Calculated properties

[DFT (PBEsol)] tetragonal Rb₂MgZnF₆ (rubidium magnesium zinc fluoride) (P4/mmm), +0.75% biaxial strain in the (001) plane: energy relative to the unstrained cell = 0.472 meV/atom
[PBE+D3(BJ)] Bi₄S₃Te₃, nanosheet, +0.8% biaxial strain in its plane: energy relative to the unstrained cell = 1.035 meV/atom, mean in-plane stress, positive in tension = 0.653 N/m
[Stillinger-Weber (force field)] Zn3S2Te (I-4m2), -3% biaxial strain in the (001) plane: energy relative to the unstrained cell = 18.14 meV/atom, mean in-plane stress, positive in tension = -4.140 GPa
[SevenNet-l3i5 (machine-learned potential)] BaSr2MgGe2O8 (P-3m1), -3% biaxial strain in the (0001) plane: energy relative to the unstrained cell = 16.43 meV/atom, mean in-plane stress, positive in tension = -6.416 GPa
[MACE-MPA-0 (machine-learned potential)] tetragonal intermetallic TiTaNbCo₉ (P4mm), +3% biaxial strain in the (110) plane, other dimensions held: energy relative to the unstrained cell = 32.29 meV/atom, mean in-plane stress, positive in tension = 13.46 GPa
[DFT (PBE)] trigonal Cs₂PtC₂ (cesium platinum carbide) (P3̄m1), -2.25% biaxial strain in the (10-10) plane: energy relative to the unstrained cell = 14.73 meV/atom, mean in-plane stress, positive in tension = -3.480 GPa
[MACE-MPA-0 (machine-learned potential)] orthorhombic TlTaO₄ (thallium tantalum oxide) (Cmc2₁), +1.6% biaxial strain in the (001) plane: energy relative to the unstrained cell = 5.095 meV/atom, mean in-plane stress, positive in tension = 3.530 GPa
[r2SCAN meta-GGA] ZrPtSe₂Te₂, nanosheet, +1.5% biaxial strain in its plane: energy relative to the unstrained cell = 4.275 meV/atom, mean in-plane stress, positive in tension = 1.099 N/m
[EAM (force field)] trigonal intermetallic W₂Mo (P3̄m1), -1.5% biaxial strain in the (0001) plane: energy relative to the unstrained cell = 11.77 meV/atom, mean in-plane stress, positive in tension = -7.988 GPa
[SevenNet-0 (machine-learned potential)] trigonal Hg₂Zn₆S₇Se (P3m1), -1% biaxial strain in the (11-20) plane: energy relative to the unstrained cell = 1.375 meV/atom, mean in-plane stress, positive in tension = -0.990 GPa
[DFT (PBEsol)] tetragonal KLaSn₂O₆ (potassium lanthanum tin oxide) (P4/mmm), -0.8% biaxial strain in the (100) plane: energy relative to the unstrained cell = 2.061 meV/atom, mean in-plane stress, positive in tension = -2.849 GPa
[PW91] monoclinic CrBiMoSb₃ (chromium bismuth molybdenum antimonide) (Pm), -1.2% uniaxial strain along [100] (remark: doubtful): energy relative to the unstrained cell = 1.073 meV/atom, uniaxial stress, positive in tension = -1.085 GPa
[rigid-ion Morse (force field)] monoclinic MgZn₂O₃ (magnesium zinc oxide) (Cm), +1.2% biaxial strain in the (100) plane: energy relative to the unstrained cell = 1.879 meV/atom, mean in-plane stress, positive in tension = 2.135 GPa
[DFT-LDA] columbite calcium metaniobate, +1.5% biaxial strain in the (001) plane, other dimensions held: energy relative to the unstrained cell = 3.133 meV/atom, mean in-plane stress, positive in tension = 3.141 GPa
[DFT (PBE)] RhCo2 (P-6m2), -2% uniaxial strain along [0001] (remark: doubtful): energy relative to the unstrained cell = 5.675 meV/atom
[SCAN] Mg3As2 (Pn-3m), +0.8% biaxial strain in the (001) plane: energy relative to the unstrained cell = 0.977 meV/atom, mean in-plane stress, positive in tension = 0.883 GPa
[PET-OMat-S (machine-learned potential)] orthorhombic W₂MoO₉ (tungsten molybdenum oxide) (Cmmm), -4.5% biaxial strain in the (001) plane: energy relative to the unstrained cell = 91.71 meV/atom, mean in-plane stress, positive in tension = -22.93 GPa
[CHGNet 0.3.0 (machine-learned potential)] aluminum arsenide, +2.4% uniaxial strain along [001], other dimensions held: energy relative to the unstrained cell = 2.840 meV/atom, uniaxial stress, positive in tension = 1.670 GPa
[DFT (PBE)] tetragonal GeScSbTe₄ (I4̄m2), +1.5% uniaxial strain along [001], other dimensions held: energy relative to the unstrained cell = 1.958 meV/atom, uniaxial stress, positive in tension = 1.344 GPa
[DFT (PBE)] orthorhombic InGa₃As₂Sb₂ (Amm2), +4.5% biaxial strain in the (010) plane, other dimensions held: energy relative to the unstrained cell = 36.24 meV/atom, mean in-plane stress, positive in tension = 4.176 GPa
[DFT (PBE)] rhombohedral ScGaN₂ (scandium gallium nitride) (R3̄m), -0.5% biaxial strain in the (0001) plane: energy relative to the unstrained cell = 0.878 meV/atom, mean in-plane stress, positive in tension = -2.459 GPa
[PBE+D3(BJ)] cubic CsPbF3 (Pm-3m), +0.5% uniaxial strain along [111]: energy relative to the unstrained cell = 0.055 meV/atom, uniaxial stress, positive in tension = 0.150 GPa
[PET-OMAD-S (machine-learned potential)] hexagonal diamond Si (P63/mmc), +1% biaxial strain in the (10-10) plane, other dimensions held: energy relative to the unstrained cell = 2.563 meV/atom, mean in-plane stress, positive in tension = 2.019 GPa
[PET-OMat-S (machine-learned potential)] KLaPt2Sb2 (Pmm2), -1.5% biaxial strain in the (001) plane, other dimensions held: energy relative to the unstrained cell = 4.654 meV/atom, mean in-plane stress, positive in tension = -1.908 GPa
[CHGNet 0.3.0 (machine-learned potential)] Heusler MnPd₂Ge, +3% biaxial strain in the (001) plane, other dimensions held: energy relative to the unstrained cell = 22.47 meV/atom, mean in-plane stress, positive in tension = 7.446 GPa
[rigid-ion Morse (force field)] trigonal Mg₂ZnO₃ (magnesium zinc oxide) (P3̄m1), +1% biaxial strain in the (0001) plane: energy relative to the unstrained cell = 2.050 meV/atom, mean in-plane stress, positive in tension = 3.454 GPa
[DFT (PBE)] monoclinic In₄GaSb₅ (indium gallium antimonide) (Cm), -2.4% biaxial strain in the (001) plane (remark: doubtful): energy relative to the unstrained cell = 8.795 meV/atom
[RPBE] CsCl-type RuSi (Pm-3m), -1% biaxial strain in the (001) plane: energy relative to the unstrained cell = 4.394 meV/atom, mean in-plane stress, positive in tension = -5.509 GPa
[PET-OMAD-S (machine-learned potential)] tetragonal Ni₆GeSi (P4/mmm), -3% biaxial strain in the (001) plane, other dimensions held: energy relative to the unstrained cell = 31.84 meV/atom, mean in-plane stress, positive in tension = -17.15 GPa
[DFT (PBE)] PbGe2Te3 (P-3m1), -0.5% biaxial strain in the (0001) plane: energy relative to the unstrained cell = 0.389 meV/atom, mean in-plane stress, positive in tension = -0.386 GPa
[DFT (PBE)] rhombohedral Pb₃Sn₂S₂Se₃ (R3m), -3% biaxial strain in the (001) plane: energy relative to the unstrained cell = 12.88 meV/atom, mean in-plane stress, positive in tension = -2.354 GPa
[DFT (PBEsol)] hexagonal BaAlBO₃F₂ (P6̄2c), -1% biaxial strain in the (0001) plane: energy relative to the unstrained cell = 1.610 meV/atom, mean in-plane stress, positive in tension = -2.068 GPa